Computed values

formula	system	method	remark	calculated lattice-strain contribution to the doping-induced band gap change [eV]
In2O3:Re (Ia-3, [Re] = 9.5×10²⁰ cm⁻³, 3.12% of In sites)	periodic neutral doping, 6 O neighbour shell, cell fixed at the r2SCAN lattice of the undoped host, site symmetry -3	r2SCAN meta-GGA	not checked against measurements	-0.008
Si:Se (Fd-3m, [Se] = 7.7×10²⁰ cm⁻³, 1.56% of Si sites)	periodically repeated neutral dopants, lattice constants fixed at the undoped r2SCAN values	r2SCAN meta-GGA	not checked against measurements	0.005